DFT results

| Crystal | Space group | System | Method | Remark | Result |
|---|---|---|---|---|---|
| Rh2Si | Pnma | Si vacancy (V_Si) | PBEsol + dilute-defect thermodynamics with r2SCAN vibrations | the same calculation in r2SCAN missed its lab check on diffusion in compounds | lg c_d at thermal equilibrium, 400 °C, stoichiometric material, c_d per lattice site -13.1; log10 of the equilibrium defect concentration per lattice site at 400 °C with 0.2 at.% excess Rh -7.2; log10 of the equilibrium defect concentration per lattice site at 400 °C with 0.2 at.% excess Si -22.9 |
| Al5Mo | R-3c | Mo-on-Al antisite (Mo_Al), 12-fold Wyckoff position with 3. symmetry | RPBE + dilute-defect thermodynamics with r2SCAN vibrations | not checked against measurements | lg c_d at thermal equilibrium, 400 °C, stoichiometric material, c_d per lattice site -15.0; log10 of the equilibrium defect concentration per lattice site at 400 °C with 0.2 at.% excess Al -18.5; log10 of the equilibrium defect concentration per lattice site at 400 °C with 0.2 at.% excess Mo -3.2 |
| Al3Hf | I4/mmm | Hf-on-Al antisite (Hf_Al), TiAl3 prototype (D022), site multiplicity 2, site point group 4/mmm | RPBE + dilute-defect thermodynamics with r2SCAN vibrations | not checked against measurements | lg c_d at thermal equilibrium, 400 °C, stoichiometric material, c_d per lattice site -8.2; log10 of the equilibrium defect concentration per lattice site at 400 °C with 0.2 at.% excess Al -18.5; log10 of the equilibrium defect concentration per lattice site at 400 °C with 0.2 at.% excess Hf -2.7 |
| Al3Ti | I4/mmm | Al vacancy (V_Al), DO22 phase, 4-fold site with -4m2 symmetry | RPBE + dilute-defect thermodynamics with r2SCAN vibrations | the same calculation in r2SCAN missed its lab check on diffusion in compounds | lg c_d at thermal equilibrium, 400 °C, stoichiometric material, c_d per lattice site -17.0; log10 of the equilibrium defect concentration per lattice site at 400 °C with 0.2 at.% excess Al -18.6; log10 of the equilibrium defect concentration per lattice site at 400 °C with 0.2 at.% excess Ti -15.4 |
| Mo3Al | Pm-3n | Mo vacancy (V_Mo) | RPBE + dilute-defect thermodynamics with r2SCAN vibrations | the same calculation in r2SCAN missed its lab check on diffusion in compounds | lg c_d at thermal equilibrium, 400 °C, stoichiometric material, c_d per lattice site -20.5; log10 of the equilibrium defect concentration per lattice site at 400 °C with 0.2 at.% excess Al -19.1; log10 of the equilibrium defect concentration per lattice site at 400 °C with 0.2 at.% excess Mo -22.0 |
| Pt2Al3 | P-3m1 | Pt-on-Al antisite (Pt_Al), mult. 1, site sym. -3m. | RPBE + dilute-defect thermodynamics with r2SCAN vibrations | not checked against measurements | lg c_d at thermal equilibrium, 400 °C, stoichiometric material, c_d per lattice site -18.3; log10 of the equilibrium defect concentration per lattice site at 400 °C with 0.2 at.% excess Al -27.4; log10 of the equilibrium defect concentration per lattice site at 400 °C with 0.2 at.% excess Pt -6.1 |
| RhSi | Pnma | native Si interstitial (Si_i), lowest-energy non-dumbbell interstitial found, in an open site | PBEsol + dilute-defect thermodynamics with r2SCAN vibrations | not checked against measurements | lg c_d at thermal equilibrium, 400 °C, stoichiometric material, c_d per lattice site -21.0; log10 of the equilibrium defect concentration per lattice site at 400 °C with 0.2 at.% excess Rh -30.1; log10 of the equilibrium defect concentration per lattice site at 400 °C with 0.2 at.% excess Si -12.1 |
| Al2La | Fd-3m | La_Al–Al_i complex, most stable of the geometries considered | PBEsol + dilute-defect thermodynamics with r2SCAN vibrations | not checked against measurements | lg c_d at thermal equilibrium, 400 °C, stoichiometric material, c_d per lattice site -29.0; log10 of the equilibrium defect concentration per lattice site at 400 °C with 0.2 at.% excess Al -34.7; log10 of the equilibrium defect concentration per lattice site at 400 °C with 0.2 at.% excess La -22.2 |
| TiSi2 | Fddd | Ti vacancy (V_Ti), a < b < c | PBEsol + dilute-defect thermodynamics with r2SCAN vibrations | the same calculation in r2SCAN missed its lab check on diffusion in compounds | lg c_d at thermal equilibrium, 400 °C, stoichiometric material, c_d per lattice site -17.5; log10 of the equilibrium defect concentration per lattice site at 400 °C with 0.2 at.% excess Si -7.1; log10 of the equilibrium defect concentration per lattice site at 400 °C with 0.2 at.% excess Ti -27.2 |
| Pd2Si | P-62m | Pd-on-Si antisite (Pd_Si), Wyckoff multiplicity 1, site symmetry -62m | RPBE + dilute-defect thermodynamics with r2SCAN vibrations | not checked against measurements; the vibrations may not be converged with the k-points; the crystal distorts easily, so it may depend on the cell; may be far off, as the crystal is nearly unstable | lg c_d at thermal equilibrium, 400 °C, stoichiometric material, c_d per lattice site -24.0; log10 of the equilibrium defect concentration per lattice site at 400 °C with 0.2 at.% excess Pd -16.2; log10 of the equilibrium defect concentration per lattice site at 400 °C with 0.2 at.% excess Si -33.2 |
| LaSi2 | I41/amd | La on Si's site | PBEsol + dilute-defect thermodynamics with r2SCAN vibrations | not checked against measurements | lg c_d at thermal equilibrium, 400 °C, stoichiometric material, c_d per lattice site -39.5; log10 of the equilibrium defect concentration per lattice site at 400 °C with 0.2 at.% excess La -23.9; log10 of the equilibrium defect concentration per lattice site at 400 °C with 0.2 at.% excess Si -44.9 |
| Ti5Si3 | P63/mcm | interstitial Ti, in an open site, not as a dumbbell, lowest such form found | RPBE + dilute-defect thermodynamics with r2SCAN vibrations | not checked against measurements | lg c_d at thermal equilibrium, 400 °C, stoichiometric material, c_d per lattice site -20.4; log10 of the equilibrium defect concentration per lattice site at 400 °C with 0.2 at.% excess Si -25.3; log10 of the equilibrium defect concentration per lattice site at 400 °C with 0.2 at.% excess Ti -17.3 |
| AuAl | P21/m | interstitial Au, Au-Al dumbbell on Al's site, lowest such form found, cell with β = 92° | PBEsol + dilute-defect thermodynamics with r2SCAN vibrations | not checked against measurements | lg c_d at thermal equilibrium, 400 °C, stoichiometric material, c_d per lattice site -11.3; log10 of the equilibrium defect concentration per lattice site at 400 °C with 0.2 at.% excess Al -13.4; log10 of the equilibrium defect concentration per lattice site at 400 °C with 0.2 at.% excess Au -9.2 |
| Ni5Al3 | Cmmm | native Ni interstitial (Ni_i), Ni split interstitial (Ni-Ni dumbbell on Ni site) near ⟨001⟩, with a < b | PBEsol + dilute-defect thermodynamics with r2SCAN vibrations | not checked against measurements | lg c_d at thermal equilibrium, 400 °C, stoichiometric material, c_d per lattice site -26.0; log10 of the equilibrium defect concentration per lattice site at 400 °C with 0.2 at.% excess Al -26.5; log10 of the equilibrium defect concentration per lattice site at 400 °C with 0.2 at.% excess Ni -25.5 |
| Al3V | I4/mmm | Al vacancy, site of multiplicity 2 and symmetry 4/mmm, D022 structure | r2SCAN + dilute-defect thermodynamics with r2SCAN vibrations | this method missed its lab check on diffusion in compounds; uses lower magnetic states in which it wasn't relaxed | lg c_d at thermal equilibrium, 400 °C, stoichiometric material, c_d per lattice site -14.2; log10 of the equilibrium defect concentration per lattice site at 400 °C with 0.2 at.% excess Al -16.6; log10 of the equilibrium defect concentration per lattice site at 400 °C with 0.2 at.% excess V -12.5 |
| HfSi | Pnma | Hf-on-Si antisite (Hf_Si) | RPBE + dilute-defect thermodynamics with r2SCAN vibrations | not checked against measurements | lg c_d at thermal equilibrium, 400 °C, stoichiometric material, c_d per lattice site -34.4; log10 of the equilibrium defect concentration per lattice site at 400 °C with 0.2 at.% excess Hf -10.3; log10 of the equilibrium defect concentration per lattice site at 400 °C with 0.2 at.% excess Si -51.3 |
| Al2Y | Fd-3m | Al-on-Y antisite (Al_Y) | RPBE + dilute-defect thermodynamics with r2SCAN vibrations | not checked against measurements | lg c_d at thermal equilibrium, 400 °C, stoichiometric material, c_d per lattice site -10.7; log10 of the equilibrium defect concentration per lattice site at 400 °C with 0.2 at.% excess Al -2.7; log10 of the equilibrium defect concentration per lattice site at 400 °C with 0.2 at.% excess Y -19.1 |
| Zr4Al3 | P6/mmm | interstitial Zr, in an open site, not as a dumbbell, lowest such form found | r2SCAN + dilute-defect thermodynamics with r2SCAN vibrations | not checked against measurements; uses lower magnetic states in which it wasn't relaxed | lg c_d at thermal equilibrium, 400 °C, stoichiometric material, c_d per lattice site -35.4; log10 of the equilibrium defect concentration per lattice site at 400 °C with 0.2 at.% excess Al -38.9; log10 of the equilibrium defect concentration per lattice site at 400 °C with 0.2 at.% excess Zr -31.9 |
| Al3Nb | I4/mmm | Al vacancy (V_Al), DO22 phase, 4-fold site with -4m2 symmetry | r2SCAN + dilute-defect thermodynamics with r2SCAN vibrations | this method missed its lab check on diffusion in compounds | lg c_d at thermal equilibrium, 400 °C, stoichiometric material, c_d per lattice site -18.4; log10 of the equilibrium defect concentration per lattice site at 400 °C with 0.2 at.% excess Al -22.0; log10 of the equilibrium defect concentration per lattice site at 400 °C with 0.2 at.% excess Nb -15.7 |
| Zr3Al | Pm-3m | Zr vacancy (V_Zr) | PBEsol + dilute-defect thermodynamics with r2SCAN vibrations | the same calculation in r2SCAN missed its lab check on diffusion in compounds | lg c_d at thermal equilibrium, 400 °C, stoichiometric material, c_d per lattice site -15.4; log10 of the equilibrium defect concentration per lattice site at 400 °C with 0.2 at.% excess Al -14.7; log10 of the equilibrium defect concentration per lattice site at 400 °C with 0.2 at.% excess Zr -16.2 |
| Al6Re | Cmcm | native Al interstitial (Al_i), near-⟨1-12⟩ Al-Al split interstitial on the Al site | PBEsol + dilute-defect thermodynamics with r2SCAN vibrations | not checked against measurements | lg c_d at thermal equilibrium, 400 °C, stoichiometric material, c_d per lattice site -10.3; log10 of the equilibrium defect concentration per lattice site at 400 °C with 0.2 at.% excess Al -9.1; log10 of the equilibrium defect concentration per lattice site at 400 °C with 0.2 at.% excess Re -11.6 |
| Al5W | P6_322 | native Al interstitial (Al_i), Al-Al dumbbell interstitial at an Al site, most stable configuration found | PBEsol + dilute-defect thermodynamics with r2SCAN vibrations | not checked against measurements | lg c_d at thermal equilibrium, 400 °C, stoichiometric material, c_d per lattice site -30.7; log10 of the equilibrium defect concentration per lattice site at 400 °C with 0.2 at.% excess Al -29.4; log10 of the equilibrium defect concentration per lattice site at 400 °C with 0.2 at.% excess W -32.0 |
| W | Im-3m | W vacancy (V_W) | RPBE + dilute-defect thermodynamics with r2SCAN vibrations | the same calculation in r2SCAN missed its lab check on diffusion in compounds, but not in pure metals | log₁₀ of the thermal-equilibrium defect concentration at 400 °C, in defects per lattice site -23.8 |
| Pd2Al3 | P-3m1 | Al vacancy (V_Al), mult. 1, site sym. -3m. | PBEsol + dilute-defect thermodynamics with r2SCAN vibrations | the same calculation in r2SCAN missed its lab check on diffusion in compounds | lg c_d at thermal equilibrium, 400 °C, stoichiometric material, c_d per lattice site -15.6; log10 of the equilibrium defect concentration per lattice site at 400 °C with 0.2 at.% excess Al -16.0; log10 of the equilibrium defect concentration per lattice site at 400 °C with 0.2 at.% excess Pd -15.2 |
| Al3Ta | I4/mmm | Ta-on-Al antisite (Ta_Al), DO22 phase, 4-fold site with -4m2 symmetry | RPBE + dilute-defect thermodynamics with r2SCAN vibrations | not checked against measurements | lg c_d at thermal equilibrium, 400 °C, stoichiometric material, c_d per lattice site -10.7; log10 of the equilibrium defect concentration per lattice site at 400 °C with 0.2 at.% excess Al -18.1; log10 of the equilibrium defect concentration per lattice site at 400 °C with 0.2 at.% excess Ta -5.1 |
| CaSi2 | R-3m | Ca vacancy (V_Ca) | PBEsol + dilute-defect thermodynamics with r2SCAN vibrations | the same calculation in r2SCAN missed its lab check on diffusion in compounds | lg c_d at thermal equilibrium, 400 °C, stoichiometric material, c_d per lattice site -7.6; log10 of the equilibrium defect concentration per lattice site at 400 °C with 0.2 at.% excess Ca -17.5; log10 of the equilibrium defect concentration per lattice site at 400 °C with 0.2 at.% excess Si -4.0 |
| NbSi2 | P6222 | Si vacancy | RPBE + dilute-defect thermodynamics with r2SCAN vibrations | the same calculation in r2SCAN missed its lab check on diffusion in compounds | lg c_d at thermal equilibrium, 400 °C, stoichiometric material, c_d per lattice site -15.7; log10 of the equilibrium defect concentration per lattice site at 400 °C with 0.2 at.% excess Nb -9.1; log10 of the equilibrium defect concentration per lattice site at 400 °C with 0.2 at.% excess Si -22.0 |
| Cu2Al3 | P-3m1 | Al vacancy (V_Al), mult. 1, site sym. -3m. | PBEsol + dilute-defect thermodynamics with r2SCAN vibrations | the same calculation in r2SCAN missed its lab check on diffusion in compounds | lg c_d at thermal equilibrium, 400 °C, stoichiometric material, c_d per lattice site -5.2; log10 of the equilibrium defect concentration per lattice site at 400 °C with 0.2 at.% excess Al -5.2; log10 of the equilibrium defect concentration per lattice site at 400 °C with 0.2 at.% excess Cu -5.2 |
| NiAl | Pm-3m | Ni vacancy | PBEsol + dilute-defect thermodynamics with r2SCAN vibrations | the same calculation in r2SCAN missed its lab check on diffusion in compounds | lg c_d at thermal equilibrium, 400 °C, stoichiometric material, c_d per lattice site -5.3; log10 of the equilibrium defect concentration per lattice site at 400 °C with 0.2 at.% excess Al -2.4; log10 of the equilibrium defect concentration per lattice site at 400 °C with 0.2 at.% excess Ni -6.8 |
| Cu3Al | Pmmn | native Al interstitial (Al_i), open-site interstitial, not a dumbbell, lowest such configuration found, a < b | PBEsol + dilute-defect thermodynamics with r2SCAN vibrations | not checked against measurements | lg c_d at thermal equilibrium, 400 °C, stoichiometric material, c_d per lattice site -24.9; log10 of the equilibrium defect concentration per lattice site at 400 °C with 0.2 at.% excess Al -24.5; log10 of the equilibrium defect concentration per lattice site at 400 °C with 0.2 at.% excess Cu -25.3 |
| Ta2Si | I4/mcm | Ta vacancy (V_Ta) | PBEsol + dilute-defect thermodynamics with r2SCAN vibrations | the same calculation in r2SCAN missed its lab check on diffusion in compounds | lg c_d at thermal equilibrium, 400 °C, stoichiometric material, c_d per lattice site -20.5; log10 of the equilibrium defect concentration per lattice site at 400 °C with 0.2 at.% excess Si -15.6; log10 of the equilibrium defect concentration per lattice site at 400 °C with 0.2 at.% excess Ta -27.1 |
| PdAl | P2_13 | native Al interstitial (Al_i), lowest-energy non-dumbbell interstitial found, in an open site | r2SCAN + dilute-defect thermodynamics with r2SCAN vibrations | not checked against measurements | lg c_d at thermal equilibrium, 400 °C, stoichiometric material, c_d per lattice site -24.4; log10 of the equilibrium defect concentration per lattice site at 400 °C with 0.2 at.% excess Al -20.3; log10 of the equilibrium defect concentration per lattice site at 400 °C with 0.2 at.% excess Pd -28.5 |